We ran DFT-PBEsol on the band of the Si-O stretch of OH bonded to Hf and Si (one mode per cell) at the reacting site after the step Hf-O-H* + InMe3 → Hf-O-InMe2* + CH4 (earlier: HfCl4 binds at O-H and loses Cl as HCl, then H2O replaces the grafted group's Cl with OH, releasing HCl (three times)) on OH-terminated α-cristobalite SiO₂(101) with 4.9 single Si-OH groups per nm² (in-plane cell area of 1.6 nm²) (remark: such values missed their lab check in r2SCAN+rVV10; noisy force constants; the product may have lower forms) and found that its harmonic vibrational frequency is 843 cm^-1.